crystal & symmetry & functional & weight fraction released as F2 in the first step [%] \\
\hline
α-CrF4 & P42/mnm & r2SCAN+rVV10 & 14.8 \\
CrK2F6 & P6_3mc & r2SCAN+rVV10 & 7.8 \\
SnCuF7 & Imma & r²SCAN & 6.0 \\